DFT results

formula; space group; method; shear modulus [GPa]; modulus of elasticity [GPa]
HfNi8InGa6; Pm-3m; r²SCAN+rVV10; 52; 141
RaSmCdPSe₂; Pnma; r²SCAN+rVV10; 23; 59
Mg₂ZnO₃; I4/mmm; r2SCAN meta-GGA; 113; 278
NaCa4GaAs2Te3; P21/c; r²SCAN+rVV10; 28; 69
Co3CuAl4; Im-3m; r2SCAN meta-GGA; 99; 245
kesterite Cu₂CdGeS₄; -; r²SCAN+rVV10; 29; 77
NbMo₃B₅; Cmcm; r2SCAN meta-GGA; 213; 522
Mg₂Ga₂Al₄O₁₁; C2/m; r2SCAN meta-GGA; 111; 282
Co₃PtCu₂; P3̄m1; r2SCAN meta-GGA; 71; 191
YScN₂; Fd3̄m; r2SCAN meta-GGA; 140; 336
AgAl₂AsS₂; Cmc2₁; r2SCAN meta-GGA; 25; 68
La₅Bi₂O₁₂; C2/m; r²SCAN+rVV10; 47; 126